Simulation summary

Compound	Space group	System	Method	Result
AuIr2La6Te3	No. 12	193Ir Mössbauer spectrum	r2SCAN+rVV10	quadrupolar splitting for Ir -1.07 mm/s; EFG tensor eigenvalue V_zz for Ir -6.70 ×10²¹ V/m²; asymmetry parameter η of the Ir EFG tensor 0.45
Ag3Br6I2Os	No. 12	189Os Mössbauer spectrum	r2SCAN+rVV10	e²qQ for Os -8.10 mm/s; EFG tensor eigenvalue V_zz for Os -11.4 ×10²¹ V/m²; asymmetry parameter η of the Os EFG tensor 0.08
rock-salt strontium sulphide	No. 225	N substituting for S	r2SCAN+rVV10 with HSE06 band edges	(3+/2+) triple donor level above the valence band 0.27 eV; (3+/2+) triple donor level below the conduction band 3.18 eV
chromium diantimonide	No. 2	-	DFT (r2SCAN)	N(E_F) including spin-orbit coupling 0.17 per eV per atom
As2Ce2O2OsRh	No. 115	-	DFT (r2SCAN)	magnetic moment per atom 0.24 Bohr magnetons per atom
MnAu4Al2	I4/mmm	-	r2SCAN + SOC	μ_orb of Mn (spins ∥ c) -0.005 μB; m_orb(Mn) for M ∥ [110] -0.010 μB
YZr2Ag	P4mm	-	DFT (r2SCAN)	interstitial electron count per f.u. 0.14
NbPt3Al2	P4/mmm	-	DFT (r2SCAN)	EFG tensor eigenvalue V_zz for Nb 0.57 ×10²¹ V/m²; size of the Nb NMR quadrupolar coupling C_Q 4.38 MHz; highest nuclear quadrupole resonance frequency of niobium 0.730 MHz